H interstitial near the o-HfO2(100)/a-Al2O3 interface, d = 3.6 Å from interface 1 into a-Al2O3, bonding: 1 O (q = +1), 2 Al (q = -1) | r2SCAN (remark: one site in one model; a metastable level in HSE06; the same calculation in HSE06 missed its lab check) | thermodynamic transition level (0/-1) with respect to the valence band maximum of orthorhombic HfO2: 1.65 eV
H interstitial near the o-HfO2(100)/a-SiO2 interface, site 3.5 Å deep in the orthorhombic HfO2 from interface 1, bound to 1 O (charge +1) or to 3 Hf (charge -1) | HISS (remark: one site in one model; a metastable level in HSE06; the H stays a proton, with its electrons on the stack's own atoms; the same calculation in HSE06 missed its lab check) | thermodynamic transition level (+1/0) with respect to the valence band maximum of orthorhombic HfO2: 6.30 eV | thermodynamic transition level (0/-1) with respect to the valence band maximum of orthorhombic HfO2: 3.02 eV